First-principles data

Formula & Space group & System & Functional & Remark & Result \\
\hline
(100)-oriented Y₄Ga₂O surface & I4/mmm, tetragonal & 6.7 Å thick & PBEsol & - & DOS near E_F (about ±0.2 eV) 0.995 states/eV per atom \\
(100)-oriented Ni₂AuZn surface & Pmmn, orthorhombic & 10.6 Å thick & GAM & - & WF 4.74 eV \\
TaPtCu₄ & F4̄3m, cubic & copper-site nickel, doped with 6.25% nickel & r2SCAN & - & unit-cell parameter a 6.733 Å; mean dopant–neighbour distance over the 6 closest atoms 2.383 Å; relative change in volume per atom -0.287 % \\
Mn2As & F-43m & (110) surface, 7.7 Å film & LDA & doubtful & calculated energy band gap 0.00 eV \\
(101̄0)-oriented Au₂Sn₃ surface & R3̄c, rhombohedral & 8.4 Å thick & AM05 & - & calculated energy band gap 0.00 eV \\
(010)-oriented NaHgSe surface & C2/m, monoclinic & 13.4 Å thick & LDA & - & conduction band minimum below the vacuum level 3.55 eV \\
La₂PdN₂ & I4/mmm, tetragonal & - & PET-OMat-S (machine-learned potential) & - & Hill shear modulus 50.76 GPa; Young's modulus (Voigt–Reuss–Hill average) 130.3 GPa; elastic constant C11 173.8 GPa; elastic constant C12 69.57 GPa; elastic constant C13 38.11 GPa; elastic constant C33 269.7 GPa \\
AgZn₇Ga₄ & P3̄m1, trigonal & neutral zinc vacancy defect (site 1 of 4), cell size N_atoms = 48 & HSE03 & - & DOS near E_F (about ±0.4 eV) 0.292 states/eV per atom \\
Hf2Nb2CN3 & P4/mmm & neutral N vacancy (next to 4 Hf and 2 Nb), 32-atom cell & r2SCAN & - & DOS near E_F (about ±0.4 eV) 0.373 states/eV per atom \\
(110)-oriented Ni₃AuZn₂ surface & P4/mmm, tetragonal & 4.0 Å thick & r2SCAN & - & mean nearest-neighbor separation 2.453 Å; film thickness (nucleus to nucleus) 2.564 Å; minimum interatomic distance 2.412 Å \\
monoclinic Nb₆C₅ & - & niobium-site silver (site 2 of 2), 1 out of 18 & r2SCAN & - & substitution energy E_sub 4.57 eV \\
Cr₂Ti₂WC₅ & R3̄m, rhombohedral & tungsten-site molybdenum, 1 out of 4 & r2SCAN & - & unit-cell parameter a 3.024 Å; length of lattice vector c 36.53 Å; mean dopant–neighbour distance over the 6 closest atoms 2.171 Å; relative change in volume per atom -0.038 % \\
Pt2AgZn2 & P4/mbm & (100) surface, 7.3 Å film & r2SCAN & doubtful: the k-mesh, or the interpolation on it, may be too coarse & WF 4.75 eV \\
V₆RuPd & Pm3̄, cubic & neutral vanadium-on-ruthenium antisite defect, 32-atom simulation cell, with respect to the elemental phases & r2SCAN & - & energy of formation 1.06 eV \\
Ba₅La₃S₈ & R3̄m, rhombohedral & sulfur-site chlorine (next to 4 Ba and 2 La), 1 out of 16 & BLYP & - & DOS near E_F (about ±0.4 eV) 0.415 states/eV per atom \\
Mg₃Cd₂Zn₃O₈ & P3m1, trigonal & - & HSE06 & - & calculated width of the largest electronic gap close to E_F 2.166 eV; calculated E_gap (HOMO-LUMO) 2.166 eV \\